Calculated properties

crystal	case	functional	a_iso(¹⁴N) [MHz]	nitrogen-14 anisotropic hyperfine parameter (A∥ − a)/2 [MHz]	CQ(¹⁴N) [MHz]	η_EFG	Voronoi spin population of the atom [electrons]	local s-channel spin population (PAW-sphere projection) [electrons]
w-aluminium nitride	complex of a C dopant on a N site and a Ti dopant on an Al site, charge +1, spin 1/2, about C3v symmetry, nucleus: N with 4 Al at 1.89 to 1.90 Å, 3.0 Å from the atom with the most spin, mean of 3 alike	HSE06	4.15	2.87	0.33	0.36	0.051	0.002